Compound; Space group; System; Functional; Remark; Result
orthorhombic Ti2Mn3Si4; Cmce; -; r2SCAN + spin-orbit coupling; -; "MAE/V 0.055 MJ/m³; magnetic anisotropy energy (MAE) 0.014 meV per magnetic atom; anisotropy field 0.37 T; magnetic hardness parameter 0.71; theoretical limit of the magnetic energy product (BH)_max 27 kJ/m³"
monoclinic CsSrHgI5; C2/c; -; r2SCAN+rVV10; -; "electric field gradient (EFG) Vzz at mercury nuclei -9.06 ×10²¹ V/m²; Hg-site field-gradient asymmetry parameter 0.24; Hg quadrupolar coupling magnitude 84.8 MHz; highest Hg NQR frequency 42.8 MHz"
orthorhombic Cr2MnFe; Pmmm; -; r2SCAN + spin-orbit coupling; -; "MAE/V 0.22 MJ/m³; magnetic anisotropy energy (MAE) 0.023 meV per magnetic atom; anisotropy field 0.80 T; magnetic hardness parameter 0.75; theoretical limit of the magnetic energy product (BH)_max 99 kJ/m³"
triclinic K2EuCuCl6; P-1; -; r2SCAN+U+rVV10; -; "magnetic polarization J 0.27 T; spin polarization P at the Fermi energy 100 %"
orthorhombic CsNb4Br11; Pmma; substitutional O impurity at the Br site, site 4j at 0.09 0.5 0.22; r2SCAN+rVV10 with HSE06 band edges; -; zero-phonon line (ZPL) for hole capture at q = -1 0.75 eV
double perovskite LiSm2IrO6; -; 193Ir Mössbauer effect; r2SCAN meta-GGA; -; "quadrupole splitting ΔEQ of Ir 3.82 mm/s; electric field gradient (EFG) Vzz at iridium nuclei 24.5 ×10²¹ V/m²; Ir-site field-gradient asymmetry parameter 0.24"
monoclinic CoRuIr3; C2/m; -; r2SCAN + spin-orbit coupling; -; "MAE/V 0.29 MJ/m³; magnetic anisotropy energy (MAE) 0.12 meV per magnetic atom; anisotropy field 1.8 T; magnetic hardness parameter 1.47; theoretical limit of the magnetic energy product (BH)_max 34 kJ/m³"
MoFe2Ni; P4/mmm; -; r2SCAN + spin-orbit coupling; -; "MAE/V 1.89 MJ/m³; magnetic anisotropy energy (MAE) 0.28 meV per magnetic atom; anisotropy field 9.0 T; magnetic hardness parameter 2.93; theoretical limit of the magnetic energy product (BH)_max 55 kJ/m³"
cubic Au4InBi; F-43m; 197Au Mössbauer effect; r2SCAN meta-GGA; -; "quadrupole splitting ΔEQ of Au -2.70 mm/s; electric field gradient (EFG) Vzz at gold nuclei -25.4 ×10²¹ V/m²; Au-site field-gradient asymmetry parameter 0.00"
orthorhombic CaLa3O4Se3; Amm2; -; r2SCAN meta-GGA; -; T_lum (film thickness 10 nm) 73 %
Ba2FeSe3; Pnma; -; r2SCAN meta-GGA; -; AFM–PM transition temperature TN 29 K
rhombohedral CoNiRhIr; R3m; -; r2SCAN + spin-orbit coupling; -; "orbital magnetic moment of rhodium with spins along c 0.021 μ_B; orbital magnetic moment of iridium with spins along c 0.018 μ_B; orbital moment μL of Co for spins parallel to the a axis 0.077 μ_B"
NiPt5Sb; P4/mmm; -; r2SCAN meta-GGA; -; "electric field gradient (EFG) Vzz at nickel nuclei -3.68 ×10²¹ V/m²; Ni-site field-gradient asymmetry parameter 0.47; Ni quadrupolar coupling magnitude 14.4 MHz; highest Ni NQR frequency 7.47 MHz"
amorphous Al3O3N; -; interstitial Ag; HSE06 hybrid DFT; "this method missed its lab check in oxides; a learned potential made the glass"; "trap level σ over sites (vertical transition 0 → +1, energies from Ev) 0.44 eV; trap level σ over sites (vertical transition 0 → -1, energies from Ev) 0.32 eV; trap level σ over sites (vertical transition -1 → 0, energies from Ev) 0.36 eV"
tetragonal Ba2IrO4; P4/mmm; 193Ir Mössbauer effect; r2SCAN meta-GGA; -; "quadrupole splitting ΔEQ of Ir 7.79 mm/s; electric field gradient (EFG) Vzz at iridium nuclei 50.5 ×10²¹ V/m²; Ir-site field-gradient asymmetry parameter 0.00"
orthorhombic CrCo2; Cmcm; -; r2SCAN + spin-orbit coupling; -; "orbital magnetic moment of chromium with spins along c -0.005 μ_B; Cr orbital moment for magnetization along the b axis -0.008 μ_B"
tetragonal SrMg2CoGa; P4/mmm; -; r2SCAN + spin-orbit coupling; -; "MAE/V -0.18 MJ/m³; magnetic anisotropy energy (MAE) -0.13 meV per magnetic atom"
hexagonal ZrCr3Ge2; P6_3/mmc; -; r2SCAN + spin-orbit coupling; -; "orbital magnetic moment of zirconium with spins along c -0.014 μ_B; orbital moment μL of Zr for spins parallel to the a axis -0.009 μ_B"
monoclinic Cu2GeS3; -; substitutional Mn impurity at the Cu site, site 4a at 0.0 0.25 0.5, in the growth that favours it most; r2SCAN with HSE06 band edges; further charges may be stable; defect formation energy of the +1 charge state for EF at the valence band edge -0.01 eV
tetragonal Ti8Zn; I4/mmm; -; r2SCAN meta-GGA; -; number of electrons outside the atoms per formula unit 0.22
orthorhombic MnCr2VO8; Cmmm; -; r2SCAN meta-GGA; -; "Curie-Weiss temperature θCW 74 K; width of the magnon spectrum 541 meV; spin stiffness D 550 meV Å²; exchange constant A 3.8 pJ/m"
amorphous Sc0.9Mg0.1O1.24N0.14 deposited on GaP; -; -; r2SCAN with hybrid band edges; "a learned potential made the glass; this method failed its lab check"; valence-band offset (semiconductor minus the insulator) 1.553 eV
hexagonal Zr6CrSn2; P-62m; -; r2SCAN + spin-orbit coupling; -; "MAE/V 0.076 MJ/m³; magnetic anisotropy energy (MAE) 0.095 meV per magnetic atom"
C(110) (Fd-3m) grown on LiZnN(110) (F-43m); -; -; r2SCAN+rVV10; -; "W_sep 2.97 J/m2; interface dipole potential 2.89 eV"
monoclinic Zr2Fe3Ni4; C2/m; -; r2SCAN + spin-orbit coupling; -; "MAE/V 0.23 MJ/m³; magnetic anisotropy energy (MAE) 0.057 meV per magnetic atom; anisotropy field 0.76 T; magnetic hardness parameter 0.71; theoretical limit of the magnetic energy product (BH)_max 114 kJ/m³"
hexagonal Ta4AuC2S; P-6m2; -; r2SCAN meta-GGA; -; "electric field gradient (EFG) Vzz at gold nuclei -43.5 ×10²¹ V/m²; Au-site field-gradient asymmetry parameter 0.00; Au quadrupolar coupling magnitude 576 MHz; highest Au NQR frequency 288 MHz; electric field gradient (EFG) Vzz at carbon nuclei 0.18 ×10²¹ V/m²"
rhombohedral Zn2Ga2O5; R3m; -; r2SCAN + spin-orbit coupling; -; "σa/τ (undoped, 900 K) 0.00030 ×10¹⁸ per Ω m s; relaxation-time-normalized electrical conductivity of the undoped crystal parallel to the c axis at 900 K 0.00025 ×10¹⁸ per Ω m s"
LiCaHg; Cmcm; -; r2SCAN meta-GGA; -; "electric field gradient (EFG) Vzz at mercury nuclei -2.45 ×10²¹ V/m²; Hg-site field-gradient asymmetry parameter 0.79; Hg quadrupolar coupling magnitude 22.9 MHz; highest Hg NQR frequency 12.6 MHz"
monoclinic Sr2Ni; C2/m; -; r2SCAN+rVV10; -; "DOS at EF 0.45 per eV per atom; bare Sommerfeld coefficient 3.18 mJ/(mol K²)"
Ti2FeIr9; P4/mmm; -; r2SCAN + spin-orbit coupling; -; "orbital magnetic moment of titanium with spins along c 0.005 μ_B; orbital magnetic moment of iron with spins along c 0.086 μ_B; orbital moment μL of Fe for spins parallel to the a axis 0.082 μ_B"
PbTi2O6; C2/m; holes; HSE06 + spin-orbit coupling; -; "absolute Seebeck coefficient S(T = 600 K) at doping level N = 1e+18 cm⁻³ 755 μV/K; absolute Seebeck coefficient S(T = 600 K) at doping level N = 1e+19 cm⁻³ 556 μV/K; absolute Seebeck coefficient S(T = 600 K) at doping level N = 1e+20 cm⁻³ 358 μV/K; absolute Seebeck coefficient S(T = 600 K) at doping level N = 1e+21 cm⁻³ 168 μV/K"
orthorhombic NaHF2; Pnnm; at 300 K; r2SCAN meta-GGA; -; "lattice thermal diffusivity 1.9 mm²/s; anharmonic phonon line width in % of frequency (heat-capacity-weighted average) 3.0"